First-principles data

According to r2SCAN+rVV10 with HSE06 band edges, a F substitutional on S in Au1 S2 Y1 [R-3m, no. 166] has a number of unpaired electrons in the +1 charge state of 0.00, a number of unpaired electrons in the 0 charge state of 1 and a number of unpaired electrons in the -1 charge state of 0.00.
According to r2SCAN+rVV10, a Bi1 In2 S4(011) slab [Imma, no. 74] (outermost layer Bi, subsurface In) has a workfunction of 3.0 eV.
At the HSE06 hybrid DFT level, an Al1 Au1 S2(11-20) slab [P6<sub>3</sub>/mmc, no. 194] (outermost layer Al1 Au1 S2, subsurface Al1 Au1 S2, from the bulk band edges) shows an ionization energy of 6.7 eV.
At the r2SCAN+rVV10 with HSE06 band edges level, a Cd monovacancy in ordered Cd<sub>0.75</sub>Zn<sub>0.25</sub>Se [P-43m, no. 215] (remark: further charges may be stable) shows a (2+/0) charge transition level above the VBM of 0.28 eV, a (2+/0) charge transition level below the CBM of 1.41 eV, a (−/2−) charge transition level above the VBM of 0.93 eV and a (−/2−) charge transition level below the CBM of 0.77 eV.